Simulation summary

| Crystal | Space group | Case | Theory | Result |
|---|---|---|---|---|
| IrO2 | P42/mnm | Re on Ir's site | r²SCAN | Bader charge on Re 2.61 e; atomic magnetic moment of rhenium 1.08 μB; relaxation volume ΔV<sub>rel</sub> 1.4 Å^3; shortest Re-O interatomic distance 1.93 Å |
| trinickel silicide | #221 | Re-for-Si substitution | r²SCAN | Bader charge on Re 0.35 e; atomic magnetic moment of rhenium 0 μB; relaxation volume ΔV<sub>rel</sub> 4.6 Å^3; shortest Re-Ni interatomic distance 2.46 Å |
| titanium carbosilicide | #194 | Re diffusion by exchange with a vacancy, substitutional on the Si site, paired with V_Si | r²SCAN | net atomic charge of Re from Bader analysis, lowest-energy state -1.21 e; Re magnetic moment in the lowest-energy configuration 0 μB; ground-state relaxation volume 5.3 Å^3; d<sub>min</sub>(Re-Ti) in the lowest-energy configuration 2.74 Å; d<sub>min</sub>(Re-Si) in the lowest-energy configuration 2.75 Å |
| CNTi<sub>2</sub> | #141 | interstitial Re (Re<sub>i</sub>) diffusion, alloy with an ordered atomic arrangement | r²SCAN | net Bader charge of the Re atom in the transition state 0.63 e; magnetic moment of Re at the transition state 0 μB; transition-state relaxation volume 27.7 Å^3; shortest Re–N separation in the transition-state geometry 1.82 Å; shortest Re–C separation in the transition-state geometry 2.04 Å; shortest Re–Ti separation in the transition-state geometry 2.19 Å |